Calculated properties

crystal, space group, system, theory, result
HfZr2SnO8, #3, -, r²SCAN, bulk modulus 170 GPa
InAl2N3, #36, (1 3 0) slab, r²SCAN, γ_surf 1.9 J m⁻²